DFT results

compound; space group; case; expt.; method; remark; result
LaOS; Cmce; -; -; r²SCAN; -; "density 5.29 g/cm³; energy above competing phases -2 meV/atom; cohesive energy 6.14 eV/atom"
InPaN2; R-3m; -; -; r²SCAN; -; "shear modulus 29 GPa; Young's modulus 80 GPa"
Mg7Mn2O10; #5; -; -; HSE; the magnetic order is undecided; net moment 0.00 μB/atom
(001)-oriented Ba2NiH4 surface; #62; ISPIN = 1; -; r2SCAN+rVV10; -; surface energy 0.63 J/m2
HfSiO4; #141; -; formation enthalpy -2050.6 kJ/mol (hafnon (zircon structure), 298 K, drop solution calorimetry); r2SCAN+rVV10; -; energy of formation -3.51 eV/atom
Mg3Se2S; Cmc21; -; -; r2SCAN+rVV10; -; "density 2.93 g/cm³; energy above competing phases 31 meV/atom; cohesive energy 3.84 eV/atom"
Sr2HfGeO6; #87; -; -; HSE; -; calculated least direct gap 6.45 eV
CsHg2Cl2; #123; -; -; r2SCAN+rVV10; -; energy of formation -1.04 eV/atom